Computed values

- HfTaGaC (space group P-3m1), +0.5% biaxial strain in the (11-20) plane: HSE06 density of states within about 0.2 eV of the Fermi level 0.236 states/eV per atom, energy relative to the unstrained cell 0.902 meV/atom, mean in-plane stress, positive in tension 1.868 GPa
- AgAl3 (space group Cmcm): HSE06 density of states within about 0.2 eV of the Fermi level 0.293 states/eV per atom
- BaSrPdAl (space group R3m): HSE06 density of states within about 0.2 eV of the Fermi level 0.809 states/eV per atom, mean Fermi velocity 4.024 10⁵ m/s
- Pt2Te (space group P63/mmc): HISS density of states within about 0.2 eV of the Fermi level 0.361 states/eV per atom
- rock-salt ScS (space group Fm-3m), +1.2% uniaxial strain along [110]: TPSS density of states within about 0.2 eV of the Fermi level 0.520 states/eV per atom, mean Fermi velocity 7.368 10⁵ m/s
- rutile MoO2 (space group P42/mnm), +3.6% shear strain between [110] and [001]: TM density of states within about 0.2 eV of the Fermi level 0.233 states/eV per atom, spin polarisation near the Fermi level 93.04 %, largest spin moment on one atom 1.812 μB, energy relative to the unstrained cell 4.383 meV/atom, shear stress 3.367 GPa
- Mg5Au (space group P4/mmm): SCAN density of states within about 0.2 eV of the Fermi level 0.354 states/eV per atom
- Ba2IrO4 (space group I4/mmm), -0.5% biaxial strain in the (110) plane: HSE12+SOC density of states within about 0.2 eV of the Fermi level 0.161 states/eV per atom, energy relative to the unstrained cell 0.524 meV/atom, mean in-plane stress, positive in tension -1.137 GPa
- In3SbSe2 (space group I4/mmm), +1.6% uniaxial strain along [110]: r2SCAN-L density of states within about 0.2 eV of the Fermi level 0.318 states/eV per atom, energy relative to the unstrained cell 1.183 meV/atom, uniaxial stress, positive in tension 1.058 GPa
- hexagonal GaTe (space group P63/mmc), +5.4% shear strain between [11-20] and [1-100]: rVV10 density of states within about 0.2 eV of the Fermi level 0.029 states/eV per atom, energy relative to the unstrained cell 6.752 meV/atom, shear stress 1.275 GPa
- BaPdAgCd (space group R3m), on the lattice of BaPdAgIn: r2SCAN density of states within about 0.2 eV of the Fermi level 0.422 states/eV per atom, mean Fermi velocity 6.171 10⁵ m/s, Drude plasma energy (mean over directions) 4.486 eV, Drude plasma energy (in the basal plane) 5.069 eV, Drude plasma energy (along c) 2.997 eV, resistivity times mean free path, ρλ (mean over directions) 18.70 10⁻¹⁶ Ω m²
- AlBNSb (space group Pmm2): PBEsol density of states within about 0.2 eV of the Fermi level 0.255 states/eV per atom, mean Fermi velocity 7.085 10⁵ m/s
- Ti4CuAg (space group P4/mmm): BEEF-vdW density of states within about 0.2 eV of the Fermi level 0.704 states/eV per atom
- TaAu3 (space group I4/mmm): PBEsol density of states within about 0.2 eV of the Fermi level 0.370 states/eV per atom, mean Fermi velocity 5.459 10⁵ m/s, Drude plasma energy (mean over directions) 4.320 eV, Drude plasma energy (in the basal plane) 4.344 eV, Drude plasma energy (along c) 4.272 eV, resistivity times mean free path, ρλ (mean over directions) 15.82 10⁻¹⁶ Ω m²
- La2YSn (space group P4/mmm): WC density of states within about 0.2 eV of the Fermi level 1.294 states/eV per atom, mean Fermi velocity 2.945 10⁵ m/s
- Ca2ZnNSb (space group P4/mmm): HSE06 density of states within about 0.2 eV of the Fermi level 0.060 states/eV per atom, shear modulus (Hill average) 50.08 GPa, Young's modulus (Hill average) 121.0 GPa, elastic constant C11 126.4 GPa, elastic constant C12 18.07 GPa, elastic constant C13 50.91 GPa